crystal  symmetry  system  method  computed minimum direct band gap [eV]
Sr2TiN2Br2  I4/mmm  under 5 GPa  GW (G0W0@PBE)  1.202